Calculated properties

C2H5 on F-precovered Rh(111) (9.9 F/nm²), A = 1.01 nm² | rev-vdW-DF2 | d_min(C–Rh), adsorbate C to surface Rh: 2.12 angstrom | d_min(H–Rh), adsorbate H to surface Rh: 1.84 angstrom | maximum C–H bond distance in the adsorbate: 1.17 angstrom | d_C–C of the adsorbed species: 1.50 angstrom